Calculations on MnYSr₂O₅ (space group Cmc2₁) with r2SCAN+U yield a ΔH_f of -3.0 eV per atom.
With r2SCAN+U, we obtain for CoTi₄P₆O₂₄ (space group R-3) a ΔH_f of -2.7 eV per atom.
With r2SCAN+rVV10, we obtain for PuIn₂CsBr₆ (space group P1) a ΔH_f of -1.4 eV per atom.
With r2SCAN+U, we obtain for YbMnF5 (space group C2/c) a ΔH_f of -3.6 eV per atom.
Calculations on Ru₅CoNb₄ (space group C2/m) with r2SCAN yield a ΔH_f of -0.2 eV per atom.
With r2SCAN, we obtain for Zr₅Y (space group Amm2) a ΔH_f of 0.1 eV per atom.
With r2SCAN, we obtain for Sc3AgC (space group Pm-3m) a ΔH_f of -0.5 eV per atom.
With r2SCAN, we obtain for CrTi₂Si₆ (space group C222) a ΔH_f of -0.4 eV per atom.
Calculations on Ni₂SrTl₃F₉ (space group P-3m1) with r2SCAN+U yield a ΔH_f of -2.5 eV per atom.
With r2SCAN, we obtain for BaLaNi2Ge4 (space group Amm2) a ΔH_f of -0.6 eV per atom.
Calculations on VPtNaO₅ (space group C2/c) with r2SCAN yield a ΔH_f of -1.7 eV per atom.
With r2SCAN+rVV10, we obtain for C₄H₁₂AlLi (space group P2₁/c) a ΔH_f of -0.2 eV per atom.
With r2SCAN+U, we obtain for ReCrPbO₆ (space group P312) a ΔH_f of -1.9 eV per atom.
With r2SCAN+rVV10, we obtain for K3AuSe13 (space group P2/c) a ΔH_f of -0.5 eV per atom.
With r2SCAN+rVV10, we obtain for HfPu₂Tl₃Se₆ (space group C2/m) a ΔH_f of -1.3 eV per atom.
Calculations on Na2BiScS4 (space group P2/m) with r2SCAN yield a ΔH_f of -1.4 eV per atom.
Calculations on ThCaP₂ (space group R-3m) with r2SCAN+rVV10 yield a ΔH_f of -1.6 eV per atom.
Calculations on C₅H₁₂MgN₂O₉ (space group P-1) with r2SCAN+rVV10 yield a ΔH_f of -1.0 eV per atom.
Calculations on Tc₂FeF₈ (space group P-1) with r2SCAN+U yield a ΔH_f of -2.4 eV per atom.
Calculations on Zn₃AgCa₂ (space group Cm) with r2SCAN yield a ΔH_f of -0.3 eV per atom.
Calculations on BaNaH (space group P4/nmm) with r2SCAN+rVV10 yield a ΔH_f of -0.3 eV per atom.
Calculations on C5H6AgNO3 (space group P21) with r2SCAN+rVV10 yield a ΔH_f of -0.4 eV per atom.
Calculations on SnGaZr₆ (space group Pm-3) with r2SCAN yield a ΔH_f of -0.4 eV per atom.
With r2SCAN+rVV10, we obtain for C₆H₅ClN₂O (space group P2₁/c) a ΔH_f of -0.2 eV per atom.
Calculations on Ga₂In₂Ag₃ (space group C2/m) with r2SCAN yield a ΔH_f of 0.0 eV per atom.
With r2SCAN, we obtain for Ga₃PdSr₂ (space group Pmm2) a ΔH_f of -0.6 eV per atom.
With r2SCAN, we obtain for Sn₃Rh₂Hf₃ (space group P-62m) a ΔH_f of -0.6 eV per atom.
With r2SCAN+rVV10, we obtain for HfAc₃K₃S₈ (space group R-3m) a ΔH_f of -2.1 eV per atom.
With r2SCAN, we obtain for MoSc₂ (space group C2/m) a ΔH_f of 0.1 eV per atom.
Calculations on InAgBaTe₃ (space group P2₁/m) with r2SCAN+rVV10 yield a ΔH_f of -0.9 eV per atom.
Calculations on C₁₈H₁₇IO₃ (space group P2₁) with r2SCAN+rVV10 yield a ΔH_f of -0.1 eV per atom.
With r2SCAN+rVV10, we obtain for Rb₅Br₄F (space group I4) a ΔH_f of -2.1 eV per atom.